DFT results

| compound | system | method | remark | result |
|---|---|---|---|---|
| HfO2/SiO2 on Si0.75Ge0.25(001) strained to Si | O vacancy with added H and OH (charge 0; 0.2 Å into the amorphous SiO2 from the Si0.75Ge0.25/SiO2 interface at the channel's upper face; nearest its centre are O at 1.0 Å, H at 1.2 Å and Si at 1.5 Å) in a stack | PBEsol on HSE06 geometries | atoms' shifts narrowly missed their lab check; one small model of the interface; the alloy is an ordered stand-in | defect-induced Si 2p BE shift in the initial-state approximation (one atom, 5.5 Å from the defect center) 0.00 eV; defect-induced Si 2p BE shift in the initial-state approximation (one atom, 5.6 Å from the defect center) 0.02 eV |
| amorphous In-Ga-Zn oxide (In:Ga:Zn = 2:1:3) | O atom (bonded to 2 In and 1 Zn; 2.73 Å from the defect) at interstitial H (charge -1; as H on metal; nearest metals In at 1.9 Å, In at 2.5 Å, In at 2.5 Å, Zn at 2.5 Å and Ga at 2.7 Å) | r2SCAN | such values missed their lab check; a learned potential made the glass; usually not the lowest form at this charge | ¹⁷O QCC (C_Q) 4.70 MHz; electric-field-gradient (EFG) asymmetry η 0.18 |